Compound	Symmetry	Theory	Electrons per atom (filled shells, K 3p)	Band centre from the valence band top (filled shells, K 3p) [eV]	Electrons per atom (filled shells, Tl 6s)	Band centre from the valence band top (filled shells, Tl 6s) [eV]	Electrons per atom (filled shells, Tl 6p)	Electrons per atom (filled shells, B 2p)
KTl2BSe3	P21/m	r²SCAN+rVV10	6.0	-14.16	1.8	-4.82	1.0	2.3